First-principles data

Crystal  Symmetry  Case  Functional  Remark  Result
Mg3ZnO4  Cm  (010) surface, 6.6 Å film  DFT (LDA)  -  conduction band minimum below the vacuum level 3.43 eV
Cd<sub>4</sub>BeSeS<sub>4</sub>  P1  -  mTASK  -  average electron effective mass 0.23 m_e
Pt<sub>2</sub>GeSn(100) surface  Pmmn  6.0 Å slab  hybrid DFT (HSE06)  doubtful  vacuum work function 4.67 eV
NbS  P-3m1  C-for-S substitution, on 1 of 18 sublattice sites  DFT (PBEsol)  -  substitution energy 1.82 eV